Simulation summary

## Al3VO4Cl4 [Fmm2]
r²SCAN+D3(BJ) results
net magnetic moment: 0.17 μB per atom

## HfW₃C₂As₂ [P3m1, trigonal]
r²SCAN+rVV10 results
density of states within about 0.2 eV of the Fermi level: 0.437 states/eV per atom

## MgTiZn [P4/nmm, tetragonal], lattice parameters set to MgHfZn values
N12 results
density of states within about 0.2 eV of the Fermi level: 0.785 states/eV per atom

## TaVCu₆Zn₄ [I4/mmm, tetragonal], under +3.6% shear between [110] and [001]
r²SCAN+SOC results
density of states within about 0.4 eV of the Fermi level: 0.473 states/eV per atom
energy relative to the unstrained cell: 5.319 meV/atom
shear stress: 3.680 GPa

## NaLi₃Be₂S₄ [Cm, monoclinic], pressure: 2 GPa
r²SCAN+D3(BJ) results
computed smallest direct gap: 4.726 eV

## Sr₂Si₂AsP₃ [C2, monoclinic]
HLE16 results
hole mass (harmonic mean over directions): 0.498 m_e

## LaIr2GeSi [I4mm]
hybrid DFT (HSE06) results
computed band gap: 0.00 eV

## In3AsS3 [Cm]
hybrid DFT (HSE06) results
lattice constant a: 13.82 Å
lattice constant b: 4.084 Å
lattice constant c: 7.167 Å
density: 4.299 g/cm³
mean distance to the nearest neighbour: 2.471 Å
β of the conventional cell: 100.1 °